First-principles data

When Ga2TeSe in P3m1 is calculated with MACE-MPA-0+D3(BJ) (machine-learned potential), the volume per atom is 26.9 Å^3/atom.
We ran optB88-vdW on CrTaS4 in P-6m2 (at 2 GPa) and found that its volume per atom is 17.5 Å^3/atom.
We ran GGA-PBE on SiGe₃O₈ in C2/m and found that its volume per atom is 9.3 Å^3/atom.
When WTiO₄ in P4̄2₁m ((001) in-plane biaxial strain of +3%) is calculated with GGA-PBEsol, the volume per atom is 11.2 Å^3/atom.
When RuCoIrSi6 in Imm2 is calculated with SevenNet-l3i5 (machine-learned potential) (remark: doubtful: it relaxed to a cell whose proportions differ from the given one's by over 8%), the volume per atom is 14.1 Å^3/atom.
When Sr₂CdAlBi₄ in I4̄m2 is calculated with PET-OMAD-S (machine-learned potential), the volume per atom is 29.2 Å^3/atom.
We ran vdW-DF on NbP2 in I4/mmm and found that its volume per atom is 15.3 Å^3/atom.
When Zr₈Mo₄CN₃ in P3̄m1 (at a pressure of 16 GPa) is calculated with PET-OMAD-S (machine-learned potential), the volume per atom is 14.4 Å^3/atom.